N-doped Σ5 (001) twist grain boundary in fcc Rh, area per solute atom of 0.72 nm² | GGA-PBEsol (remark: only its sign in r2SCAN was checked against measurements) | Rice-Wang change in cleavage work per impurity atom (negative when embrittling), impurity at its minimum-energy site on either cleaved surface -1.55 eV
diamond-cubic Ge (space group Fd-3m), Se on Ge's site, charge +1, 1 unpaired electron, no free-carrier scattering, 1e20 defects/cm³ | r2SCAN + T-matrix and Boltzmann transport (remark: this method missed its lab check on dopants that give free carriers; leaves out scattering by the defect's spin or reorientation; sensitive to a small gap between the defect's levels) | lattice thermal conductivity at 300 K with defect scattering from the mass difference only 60.2 W/m-K | LTC at 300 K with the defect modelled solely by changes in interatomic force constants 37.1 W/m-K
gaseous SnMeI3, name: triiodo(methyl)tin | ωB97M-V//ωB97X-D3(BJ) | I(5p) character of the attached electron's orbital at the anion's equilibrium geometry 51 % | Sn(5s) character of the attached electron's orbital at the anion's equilibrium geometry 27 % | Sn(5p) character of the attached electron's orbital at the anion's equilibrium geometry 14 % | rms radius of the anion orbital holding the extra electron after geometry relaxation 2.8 angstrom
hafnium zirconate (HfZrO4) (space group P-1, triclinic), Cu_Hf center, chemically ordered alloy | r2SCAN with HSE06 band edges (remark: such peaks were too low in GaN; this method missed its lab check on levels) | luminescence peak if a centre of charge -1 captures an electron radiatively 2.53 eV
bare In0.5Ga0.5As(110), surface In atom (bonded to 3 As; 0.7 Å below the surface's top heavy atom; one of 3 alike) | PBEsol ΔSCF on r2SCAN+rVV10 geometries (remark: its lab check passed, but had no case like this; the alloy is an ordered stand-in; its calibration, in a metal, may not carry over) | In 3d5/2 binding energy (referenced to the vacuum level, calibrated to one measured line) 449.22 eV
the aqueous conversion of [Co(C6H4NO2)(H2O)4]⁺ (octahedral, quartet, ligand bound by 1 carboxyl O and 1 ring N) to [Co(C6H4NO2)(H2O)3]⁺ (trigonal bipyramidal, quartet, ligand bound by 1 carboxyl O and 1 ring N), balanced by liquid water; ligand, in any protonation state: picolinate | ωB97M-V/SMD//B3LYP-D4 with no outer waters (remark: not checked against measurements) | standard ΔG at 25 °C 19.1 kJ mol⁻¹
4H-SiC(0001) with each outermost Si atom capped by a single OH, tetrakis(dimethylamido)hafnium adsorbed, cell footprint 0.98 nm² | r2SCAN+rVV10 (remark: on the hexagonally stacked one of this polytype's two terraces) | shortest N–H distance between the molecule and the surface (N in the molecule, H in the surface) 1.66 angstrom | percentage elongation of the most stretched Hf-N bond of the adsorbate 4 % | net Bader charge of the adsorbed molecule 0.14 e
In-Zn-O in the amorphous phase (In:Zn at. ratio 1:5), O atom (of a hydroxyl; neighbours Zn at 2.06 Å (which has 4 O), Zn at 2.07 Å (4 O), Zn at 2.09 Å (4 O); H at 0.970 Å; 0.97 Å from the defect) at interstitial H (charge +1; as a hydroxyl; nearest metals Zn at 2.4 Å, Zn at 2.5 Å, Zn at 2.5 Å, Zn at 2.6 Å and Zn at 2.7 Å) | r²SCAN (remark: not checked against measurements; a learned potential made the glass; includes a lasting rearrangement of the glass; without the cell's charged background, about 0.2 eV higher per unit of positive charge; with the core hole its sign may differ) | ΔE_B(O 1s, initial state) with respect to the pristine-film O average 1.33 eV | initial-state O 1s core-level binding energy shift relative to the same atom in the defect-free structure 1.22 eV
BaSnO3 perovskite, (111) film at 0% biaxial strain, space group Pm-3m | G0W0@PBEsol on r2SCAN+rVV10 geometries (remark: not checked against measurements) | calculated band gap E_g 2.70 eV
La-doped wurtzite Al0.75Sc0.25N with La on 16.7% of cation sites, (0001) film, ε_xx = ε_yy = -1%, single SQS cell (Al28Sc12La8N48), single ferroelectric domain | GGA-PBEsol (remark: not checked against measurements) | piezoelectric constant e33 1.87 C/m² | piezoelectric constant e31 -0.78 C/m² | piezoelectric constant e15 -0.66 C/m² | e31,eff of a substrate-clamped thin film -1.80 C/m²
gaseous SF3Br⁺, doublet, cation of: bromotrifluorosulfur | ωB97X-D3(BJ) | Hirshfeld charge of the sulfur atom 0.71 e | lowest Hirshfeld (stockholder) charge at any one fluorine centre 0.03 e | Hirshfeld charge of the most positive fluorine atom 0.04 e | Hirshfeld charge of the bromine atom 0.17 e | unpaired spin population on sulfur from Hirshfeld analysis 0.00 | Hirshfeld spin on each F 0.00
O on S's site in free-standing monolayer SnS (puckered) | r2SCAN+rVV10 + SOC (remark: the same atoms are lower as another defect; one charge is never the lowest in HSE06 (negative U); such values missed their lab check) | (-/2-) thermodynamic transition level above the valence band edge 1.97 eV | (-/2-) thermodynamic transition level below the conduction band edge -0.19 eV | ε(-1/-2) vs. vacuum -2.99 eV
bare W(110), triethylaluminium adsorbed, 1.13 nm² cell | optB88-vdW//r2SCAN+rVV10 (remark: not checked against measurements; a lower, reacted state exists) | molecular E_ads, negative for exothermic adsorption -2.13 eV
one O2 molecule on free-standing pristine monolayer 1H-MoS2, in the van der Waals well | HSE06-D3(BJ) on r2SCAN+rVV10 geometries | net magnetic moment 2 Bohr magnetons | calculated electronic bandgap at the Gamma point (periodic sheet, 81 atoms) 2.17 eV
a-InGaZnO (In:Ga:Zn = 1:3:2), O atom (bonded to 1 In, 1 Ga and 1 Zn; 2.97 Å from the defect) at an O vacancy holding one H (charge -1; as H on metal; the missing O was bonded to 2 In and 1 Ga; nearest metals In at 1.4 Å, In at 1.8 Å, Ga at 2.3 Å, Zn at 3.4 Å and Zn at 3.4 Å) | r²SCAN (remark: not checked against measurements; a learned potential made the glass; metals trap two of the electrons, and in HSE06 such forms are almost never as stable as charge +1; without the cell's charged background, about 0.2 eV higher per unit of positive charge; with the core hole its sign may differ) | ΔE_B(O 1s, initial state) with respect to the pristine-film O average -0.17 eV | initial-state O 1s core-level binding energy shift relative to the same atom in the defect-free structure -0.12 eV
amorphous HfO2 with 6.7 F per nm², reaction Hf* + 4 F* + CH3OH(g) → Hf vacancy + HfF3(OCH3)(g) + HF(g) at a top Hf atom (originally bonded to 5 F and 1 O), 1.19 nm² cell | r2SCAN+rVV10 (remark: this method missed its lab check on which materials etch; one patch of a glass that a learned potential made; the surface is metastable, as it has a lower form) | net reaction energy per atom removed 4.68 eV
IrH adsorbed on Si-terminated IrSi(011) (axes b < a < c) | rev-vdW-DF2 | shortest interfacial Ir–Si bond, adsorbate Ir to surface Si 2.25 angstrom | nearest-neighbour distance from adsorbate Ir to surface Ir 2.68 angstrom | iridium–hydrogen bond length in the adsorbate 1.62 angstrom
rutile germanium(IV) oxide, B_Ge center | r²SCAN | unpaired-spin count for q = +3 0.0 | unpaired-spin count for q = +2 1 | unpaired-spin count for q = +1 0.0 | unpaired-spin count for q = 0 1 | unpaired-spin count for q = -1 0.0
the gas-phase reaction [GaMe2(SMe)]2 → 2 GaMe2(SMe) | ωB97M(2)//PBE0-D3(BJ) (remark: not checked against measurements) | heat of dissociation at 298 K 140.9 kJ mol⁻¹
amorphous In-Zn oxide (In:Zn = 1:3), Zn atom (bonded to 4 O; 3.72 Å from the defect) at an O vacancy holding one H (charge -1; as H on metal; the missing O was bonded to 1 In and 3 Zn; nearest metals Zn at 1.5 Å, Zn at 1.8 Å, In at 2.0 Å, Zn at 2.5 Å and Zn at 3.1 Å) | r²SCAN (remark: such values missed their lab check; a learned potential made the glass; it may ionize in a larger cell; metals trap two of the electrons, and in HSE06 such forms are almost never as stable as charge +1) | ⁶⁷Zn quadrupolar coupling constant C_Q -12.3 MHz | EFG asymmetry parameter η 0.80
gas-phase dissociative electron attachment e⁻ + TiCp(OMe)3 → Ti(OMe)3⁻ + Cp | PBE0-D3(BJ)//ωB97X-D3(BJ) (remark: not checked against measurements) | 0 K thermochemical limit for the reaction 2.98 eV
bare Ta(110) surface, C atom (in C8H10O2Ru; bonded to O and Ru, and to 3 Ta of the surface; one of 2 alike) of the adsorbed product of the step Ru(dmbd)(CO)3 → Ru(dmbd)(CO)2* + CO* (dmbd = 2,3-dimethylbutadiene), adsorbed at an areal density of 0.81/nm² | PBEsol ΔSCF on r2SCAN+rVV10 geometries (remark: its lab check passed, but had no case like this; the product may have lower forms) | C 1s core-level binding energy (CLBE, Fermi-level reference, aligned to one measured peak) 284.66 eV
Mg-doped rutile TiO2 with 1 Mg replacing Ti and 1 O vacancy per 8 formula units, most stable candidate in the search, -2% biaxially strained (110) layer with monoclinic Cm symmetry | r2SCAN+rVV10 (remark: not checked against measurements; for one orientation of the dopants) | effective number of neighbours coordinating titanium 5.4 | maximum Ti displacement from the ideal position 0.43 angstrom | maximum O displacement from the ideal position 0.17 angstrom
the gas-phase dissociation IrF2(OH) → IrF2 + OH | CCSD(T)//ωB97X-D3(BJ) (remark: not checked against measurements) | dissociation energy at 0 K 2.61 eV
Ti(N(CH3)2)2(HCl)(NH) adsorbed on N/Ti-terminated TiN(100) | r2SCAN+rVV10//rev-vdW-DF2 (remark: the same calculation in rev-vdW-DF2 missed its lab check) | formation energy E_f with respect to solid titanium and gaseous CH4, NH3, HCl and H2 0.05 eV
B-doped wurtzite GaN with B on 8.33% of cation sites, (0001) film, ε_xx = ε_yy = 0%, single SQS cell (Ga44B4N48), single ferroelectric domain | r2SCAN+rVV10 (remark: not checked against measurements) | C11 385 GPa | C12 140 GPa | C13 103 GPa | C33 417 GPa | C44 104 GPa
cobalt disilicide (CoSi2) (space group Fm-3m, cubic), Mn_i center | RPBE | local magnetic moment of the Mn defect atom, positive when parallel to the cell's total moment 1.79 Bohr magnetons
Al2O3/SiO2/Si(001), O atom (bonded to 2 Si at 1.62 to 1.63 Å with an angle of 114°; 1.9 Å into the amorphous SiO2 from the SiO2/Al2O3 interface nearest the channel's upper face) in a stack | PBEsol ΔSCF on HSE06 geometries (remark: atoms' shifts narrowly missed their lab check; one small model of the interface) | ΔE_B(O 1s) relative to the average inside the amorphous SiO2 on the upper channel face 0.24 eV | O 1s initial-state shift with respect to the average binding energy in the interior of the amorphous SiO2 on top of the channel 0.23 eV | total minus initial-state O 1s core-level shift, both relative to the mean line inside the amorphous SiO2 on the channel's upper face 0.01 eV
In-Ga-O in the amorphous phase (In:Ga at. ratio 2:1), Ga atom (bonded to 5 O; to 6 O without the defect; 2.13 Å from the defect) at an O vacancy (charge +2; the missing O was bonded to 1 In and 2 Ga; nearest metals Ga at 2.1 Å, In at 2.4 Å, Ga at 2.6 Å, In at 3.3 Å and In at 3.3 Å) | HSE06 on r2SCAN geometries (remark: such values missed their lab check; a learned potential made the glass) | ⁷¹Ga quadrupolar coupling constant C_Q -17.8 MHz
amorphous Ga2O3 (a-Ga2O3), O atom (of a hydroxyl; neighbours Ga at 1.88 Å (which has 4 O), Ga at 1.99 Å (5 O); H at 0.983 Å; 0.98 Å from the defect) at interstitial H (charge +1; as a hydroxyl; nearest metals Ga at 2.4 Å, Ga at 2.5 Å, Ga at 2.7 Å, Ga at 3.1 Å and Ga at 3.3 Å), broadened by 1 eV, energy scale aligned to the experimental peak of ZnO | r2SCAN with half a core hole (remark: not checked against measurements; a learned potential made the glass; includes a lasting rearrangement of the glass) | O K-edge absorption cross section at the 1st of 3 peaks 0.95 Mb | σ_abs at O K-edge peak 2 of 3 1.15 Mb | photoabsorption cross-section σ at the 3rd of 3 O K-edge peaks 1.28 Mb
hydroxylated (101) face of α-cristobalite SiO2 with 4.9 OH nm⁻² present as single silanols, gain peak (mostly the O-H stretch of weakly hydrogen-bonded OH bonded to Si; the lower in wavenumber of 2 such) in the infrared difference spectrum (after less before, reacting groups only, field normal to the surface, 20 cm-1 line width) of the step O-H* + HfCl4 → O-HfCl3* + HCl, cell covering 1.6 square nanometres | r2SCAN+rVV10 (remark: such values missed their lab check in r2SCAN+rVV10; the product may have lower forms) | harmonic wavenumber 3634 cm^-1
benzene adsorbed on bare anatase TiO2(101), coverage 0.86 per nm², intact | r2SCAN+rVV10 | adsorption energy, defined as E(adsorbate/surface) − E(surface) − E(free adsorbate) -0.61 eV